Computed values

According to r²SCAN, TlSCN in Pbcm has a bulk modulus K of 21 GPa.
According to r²SCAN+rVV10, La2AuGaSe5 in Cmc21 has a band-gap shift per unit pressure of 20.3 meV/GPa, a theoretical volume deformation potential of the band gap a_V of -1.06 eV, a theoretical dE_g^dir/d ln V of -1.06 eV and a bulk modulus (K) of 52.5 GPa.
According to r²SCAN+rVV10, AmCsCl6 in R-3m has a V/N of 31 A^3/atom.
According to r²SCAN, ZnPtRhZr in I-4m2 has a zz component of the Zn electric-field-gradient tensor in its principal axis system of -1.29 ×10²¹ V/m², an EFG asymmetry parameter η at the Zn site of 0.00, a magnitude of the Zn quadrupole coupling constant of 3.81 MHz and a highest-frequency Zn NQR line of 1.14 MHz.
According to r²SCAN, Al8Fe4Er in I4/mmm has a density of electronic states at ε_F of 0.46 per eV per atom.
According to r²SCAN+rVV10 shifted to the HSE06 gap, C14H10N4 in P-1 has a n (λ = 589 nm, E at 28° to b) of 1.60, a 589 nm refractive index along an indicatrix axis inclined at 29° to a of 1.96 and a refractive index at 589 nm at 37° to the c axis of 2.29.
According to r²SCAN, Sc7Co2S2 in Imm2 has a plasma energy of 1.43 eV, a square root of the mean-square Fermi velocity of 1.59 ×10⁵ m/s, an electrical resistivity times electron MFP of 42.1 ×10⁻¹⁶ Ω m², a minimum plasma frequency of 0.92 eV, a max. plasma freq. of 2.07 eV and an electrical resistivity times electron mean free path (ρ·λ) for transport along the best axis of 21.9 ×10⁻¹⁶ Ω m².
At the r²SCAN level, Co4MgB4 in P4_2/nmc shows an average imaginary part of the interband relative permittivity (800–2500 nm) of 32.
According to HSE06, Zn2SnF6 in P-31m has a theoretical direct band gap of 4.93 eV, a theoretical band gap with SOC of 4.45 eV and a theoretical lowest direct bandgap including spin-orbit interaction of 4.90 eV.
According to r²SCAN+rVV10, Bi3Ba8PI4 in R-3m has a zz component of the Bi electric-field-gradient tensor in its principal axis system of 11.1 ×10²¹ V/m², an EFG asymmetry parameter η at the Bi site of 0.46, a magnitude of the Bi quadrupole coupling constant of 114 MHz, a highest-frequency Bi NQR line of 18.6 MHz, a zz component of the P electric-field-gradient tensor in its principal axis system of 1.30 ×10²¹ V/m² and an EFG asymmetry parameter η at the P site of 0.00.
At the r²SCAN level, scheelite-type NaIO4 shows a B/G ratio of 1.86, a longitudinal sound velocity of 3.71 km/s, a v_t of 2.07 km/s, a mean sound velocity v_m of 2.31 km/s, a Debye temperature (Θ_D) of 285 K and a minimum lattice contribution to the thermal conductivity of 0.75 W m⁻¹ K⁻¹.
According to r²SCAN, Pd5Sr2Si3 in Ibam has a zz component of the Sr electric-field-gradient tensor in its principal axis system of 1.32 ×10²¹ V/m², an EFG asymmetry parameter η at the Sr site of 0.95, a magnitude of the Sr quadrupole coupling constant of 9.73 MHz and a highest-frequency Sr NQR line of 1.50 MHz.
According to r²SCAN+rVV10, Na3UGe2Se6 in C2/m has a hole mass along the a-axis of 0.69 m₀, a hole effective mass along [010] of 0.74 m₀ and an effective mass of holes along c* of 6.6 m₀.
According to r²SCAN, Y2Sc4S9 in P-3c1 has a heat of formation of -2.2 eV/atom.
At the r²SCAN level, Zn3Pt2Ca2 in C2/m shows a wavelength at the reflectance minimum of 410 nm and a reflectance at the dip minimum of 38 %.
At the r²SCAN+rVV10 level, C4H6ClN3Zn in P21/c shows a convex hull distance ΔE_hull of 124 meV/atom, an E_coh per atom of 4.44 eV/atom and a density of 2.00 g/cm3.
At the r²SCAN level, Zn3Ba in Pmmn shows an abs. cross section per particle volume (small sphere in water, 400–700 nm) of 21 μm²/μm³ and an abs. cross section per particle volume (small sphere in water, 700–1350 nm) of 4.6 μm²/μm³.
According to r²SCAN, Zr2CaS4 in Cmcm has an interband imaginary permittivity ε″ at 0.5 eV of 33, an interband imaginary permittivity ε″ at 0.75 eV of 12, an interband imaginary permittivity ε″ at 1 eV of 5.6, an interband imaginary permittivity ε″ at 1.25 eV of 4.0, an interband imaginary permittivity ε″ at 1.5 eV of 3.2 and an interband imaginary permittivity ε″ at 2 eV of 7.1.
At the r²SCAN+U level, UHg3Te2Br6 in C2/m shows an average Bader charge of Hg of 0.35 e, an average Bader charge of U of 2.25 e, an average Bader charge of Te of 0.16 e and an average Bader charge of Br of -0.61 e.
According to r²SCAN+rVV10, V2CrSe6 in C2/m has a product of resistivity and electron mean free path along the least favourable axis of 699 ×10⁻¹⁶ Ω m².
At the r²SCAN+rVV10 level, La8Sb3As3 in C2 shows a plasma energy of 1.74 eV, a square root of the mean-square Fermi velocity of 1.91 ×10⁵ m/s, an electrical resistivity times electron MFP of 33.2 ×10⁻¹⁶ Ω m², a minimum plasma frequency of 1.51 eV, a max. plasma freq. of 1.92 eV and an electrical resistivity times electron mean free path (ρ·λ) for transport along the best axis of 28.3 ×10⁻¹⁶ Ω m².
At the r²SCAN level, Zr2V4Sn3C3 in C2/c shows an occupied Sn 5p band centre relative to E_F of -3.64 eV, an electron occupation of the 2p subshell per carbon atom of 3.3 and an occupied C 2p band centre relative to E_F of -4.01 eV.
At the r²SCAN level, PtCo4Sc5 in P4/mmm shows a R(450 nm) of 49 %, a R(550 nm) of 44 %, a R(633 nm) of 45 % and a R(650 nm) of 44 %.
At the r²SCAN level, Pt6Fe7 in R-3m shows an abs(m_spin) on Pt (SOC) of 0.33 μB and a total spin magnetization with SOC of 22.23 μB per formula unit.